First-principles data

Ca₂SnO₄ (010) [Pbam] on top of GeO₂ (110) [P4₂/mnm]
functional: r2SCAN+rVV10
work of interfacial separation: 1.51 J m-2
shortest film–substrate distance: 1.79 Å
dipole-induced potential shift at the interface: -2.98 eV

Fm-3m Rb2Se(111) on Pnma LaGaO3(110)
functional: r2SCAN+rVV10
work of interfacial separation: 0.729 J m-2
shortest film–substrate distance: 2.84 Å
dipole-induced potential shift at the interface: -0.687 eV

Cu (111) [Fm3̄m] on top of K₂Se (111) [Fm3̄m]
functional: r2SCAN+rVV10
remark: this method failed a lab check: work of separation
work of interfacial separation: 0.428 J m-2

HfO₂ (110) [Fm3̄m] on top of BeSe (110) [F4̄3m]
functional: r2SCAN+rVV10
work of interfacial separation: 1.82 J m-2
shortest film–substrate distance: 1.59 Å
dipole-induced potential shift at the interface: -2.21 eV